Calculated properties

| Formula | System | Functional | Remark | Result |
|---|---|---|---|---|
| thermal ALD of Ru on Ru(10-15) from Ru(cymene)(chd), then CH3OH | doses: 10 Pa for 2 s then 100 Pa for 10 s, with 5 s purges, chd: 1,3-cyclohexadiene, cymene: p-cymene | a mean-field microkinetic model on optB88-vdW//rev-vdW-DF2 (worse than guessing on published processes) | this model missed its lab check; every site acts as a step edge in the model; the precursor already loosens a ligand as it lands; the model has no sink for the precursor's carbon, so any that stays limits growth; no growth of Ru, with solid C favoured; that may be false, as this functional puts deposition too far uphill; not yet steady | net growth per cycle of ruthenium at a deposition temperature of 100 °C 0.064 atoms/nm² |
| thermal ALD of RuSi on Ru/Si-terminated CsCl-type RuSi(110) from RuCp2, then SiCl4, then H2 | doses: 10 Pa for 2 s then 100 Pa for 10 s then 100 Pa for 10 s, with 5 s purges | a mean-field microkinetic model on optB88-vdW//rev-vdW-DF2 (worse than guessing on published processes) | this model missed its lab check; growth from the precursor alone may be false; the model has no sink for the precursor's carbon, so any that stays limits growth; no growth of RuSi, with solid SiC favoured; that may be false, as this functional puts deposition too far uphill | net growth per cycle of ruthenium at a deposition temperature of 200 °C 0.00 atoms/nm²; net growth per cycle of silicon at a deposition temperature of 200 °C 0.00 atoms/nm² |